DFT results

[PBEsol] Mn2CuBe6 (space group No. 164) (remark: the magnetic order is undecided): maximum on-site magnetic moment = 1.95 Bohr magnetons, saturation magnetization = 0.45 T, abs((N_↑ − N_↓)/(N_↑ + N_↓)) at EF = 13 %, lowest energy among non-FM spin configurations, referenced to FM = 2 meV per magnetic atom
[a learned potential, on a structure that the potential relaxed and DFT didn't] Pd6In5 (space group P3m1): MLIP-relaxed volume (no DFT relaxation) = 17.50 Å3/atom, formation energy from a machine-learning potential on its own relaxed structure without DFT relaxation = -0.556 eV atom⁻¹, MLIP energy above competing phases (MLIP-relaxed structure, no DFT relaxation) = 78 meV/atom